{"formula": "monoclinic HfO2", "sg": "P21/c", "case": "In on Hf's site next to Ta on Hf's site, charge -1, spin 1/2, about C1 symmetry, nucleus: O with 3 Hf at 2.12 to 2.27 Å and 1 Ta at 2.18 Å, 2.18 Å from the atom with the most spin", "xc": "PBEsol on HSE06 geometries", "a_iso(¹⁷O) [MHz]": 1.26, "axial component of the ¹⁷O hyperfine tensor, (A∥ − A_iso)/2 [MHz]": -3.10, "¹⁷O quadrupole coupling constant [MHz]": 1.08, "spin-up minus spin-down electron count in the atom's Voronoi cell [electrons]": 0.036}
{"formula": "the reaction RuF2* + H* → RuF* + HF* on Al/Ru-terminated RuAl(110)", "xc": "harmonic transition-state theory on r2SCAN+rVV10//rev-vdW-DF2", "remark": "the same calculation in rev-vdW-DF2 missed its lab check on barriers; the saddle is only one stage's, and another may be higher; DFT didn't follow the whole path; the slab's lower magnetic state isn't used", "log10(k_f/s⁻¹) at 200 °C, per site at unit coverages": -5.1, "log10(k_f/s⁻¹) at 300 °C, per site at unit coverages": -1.7, "log10(k_f/s⁻¹) at 400 °C, per site at unit coverages": 0.7, "log10(k_rev/s⁻¹) at 300 °C, per site at unit coverages": 8.0}